AgPdZn2 (P4/mmm, no. 123) by DFT-HSE06 → calculated energy gap 0.00 eV
W2IrPt (P4/mmm, no. 123) by DFT-HSE06 → calculated energy gap 0.00 eV
SrGe2Cl6 (C2/m, no. 12) by DFT-HSE06 → calculated energy gap 3.80 eV
BaSc2Ag3 (P4/mmm) by DFT-PBEsol → calculated energy gap 0.00 eV
TeSe3O8 (Ama2, no. 40), -2% strain applied along the [010] axis by DFT (LDA) → calculated energy gap 2.91 eV
CuPdP (F-43m, no. 216) by PBEsol+DMFT → calculated energy gap 0.00 eV
Cu2GaFeTe4 (I-4, no. 82) by DFT-HSE06 → calculated energy gap 0.00 eV
CaLaLiS3 (C2/m, no. 12) by DD-r²SCANH+SOC → calculated energy gap 3.04 eV
K4Pd2S5O (Cm, no. 8) by evGW0@r²SCAN → calculated energy gap 1.58 eV
Pb4CdTe5 (I4/mmm) by DSH → calculated energy gap 0.55 eV
Mn8N (Fm-3m, no. 225) by PBEsol+DMFT → calculated energy gap 0.00 eV
Hf2TiS3Se3 (P3m1, no. 156) by HSE06+D3(BJ) → calculated energy gap 1.00 eV
Ca2ZrSnN4 (P2/m, no. 10), pressurized to 4 GPa by DFT-PBEsol → calculated energy gap 0.98 eV
Al2STeSe (Cc) by r²SCAN0 → calculated energy gap 4.31 eV
FeCo3Pt2 (P2/m, no. 10) by BLYP+SOC → calculated energy gap 0.00 eV
B2NP (P-4m2) by GFN1-xTB (tight binding) → calculated energy gap 2.51 eV
Au, +3% strain applied along the [110] axis by DFT-HSE06 → calculated energy gap 0.00 eV [experiment: unstrained Au (Fm-3m): band gap = 0 eV (a metal, no gap)]
MgCN2 (P63/mmc, no. 194), -1.2% strain applied along the [1-100] axis by DFT-HSE06 → calculated energy gap 4.94 eV
LiGaSTe (I212121) by DFT-PBEsol → calculated energy gap 2.10 eV
SrZn2GaSi (I4mm, no. 107) by HSE12s → calculated energy gap 0.00 eV
TlBiS2 (R3m) by DFT-HSE06 → calculated energy gap 1.22 eV [experiment: TlBiS2 (R-3m): band gap = 0.4 eV]
Y5Zn (P4/mmm, no. 123) by DFT-PBEsol → calculated energy gap 0.00 eV
ScAuTe2 (R-3m, no. 166) by GW (G0W0@HSE06) → calculated energy gap 1.52 eV
MgCd2Se3 (P-3m1, no. 164) by DFT (LDA) → calculated energy gap 0.00 eV